Computed values

the reaction CH3CH2CH3* → CH3CH2CH2* + H* on Al-terminated NiAl(100) by RPBE//rev-vdW-DF2 (remark: not checked against measurements) => reaction energy (each species adsorbed separately) -0.38 eV